{"formula": "Co", "sg": "Fm-3m", "case": "adsorbed atomic O on the (111) surface, unreconstructed, with the B step (close-packed, with a triangular microfacet), on the vicinal (332) surface with terraces 11.3 Å wide, one O per 7.3 Å of step, with O in the terrace's middle, in an fcc hollow, bonded to 3 Co of the terrace", "xc": "PBEsol", "remark": "converged only to about 0.04 eV", "work function minus that of the bare surface [eV]": 0.12}
{"formula": "Cu", "sg": "#225", "case": "foreign Pt atom on the (111) crystal face, unreconstructed, with the A step (close-packed, with a square microfacet), on the vicinal (557) surface with terraces 12.4 Å wide, one Pt per 7.6 Å of step, with Pt in place of a top-layer Cu atom at the step's foot", "xc": "PBEsol", "remark": "converged only to about 0.04 eV", "work function minus that of the bare surface [eV]": 0.09}
{"formula": "Mo", "sg": "Im-3m", "case": "solute Pb on the (110) surface, unreconstructed, with the step along [1-11], on the vicinal (5 4 -1) surface with terraces 11.5 Å wide, one Pb per 8.1 Å of step, with Pb in place of a top-layer Mo atom in the terrace's middle", "xc": "PBEsol", "remark": "converged only to about 0.04 eV", "work function minus that of the bare surface [eV]": -0.11}
{"formula": "Ir", "sg": "Fm-3m", "case": "solute Sn on the (111) surface, unreconstructed, with the B step (close-packed, with a triangular microfacet), on the vicinal (332) surface with terraces 12.5 Å wide, one Sn per 8.1 Å of step, with Sn as an adatom on the terrace, in an hcp hollow", "xc": "PBEsol", "remark": "converged only to about 0.04 eV", "work function minus that of the bare surface [eV]": -0.37}